We ran PBEsol ΔSCF on r²SCAN+rVV10 geometries on a C atom (in C8H11O2Si; bonded to H and 2 C; one of 5 alike) of the adsorbed product of the step O-H* + SiPh(OMe)3 → O-SiPh(OMe)2* + MeOH on amorphous SiO2 with 4.1 OH per nm² (coverage 0.69 per nm²) (remark: not checked against measurements; one small patch, and a learned potential made the glass; the surface is metastable, as it has a lower form; the product may have lower forms) and found that its core-level C 1s binding-energy shift (relative to C bonded to H and 2 C in gaseous SiPh(OMe)3, 1.39 and 1.40 Å from its heavy neighbours) is -0.33 eV. We ran HSE06 ΔSCF on r²SCAN+rVV10 geometries on a C atom (bonded to 3 H and C; one of 4 alike) of intact adsorbed Hf(NEtMe)4 on bare monoclinic HfO2(-111) (coverage 0.76 per nm²) (remark: not checked against measurements) and found that its C 1s photoelectron peak shift on the binding-energy scale, taking C bonded to 3 H and one C in vapor-phase TEMAH as zero is -0.22 eV.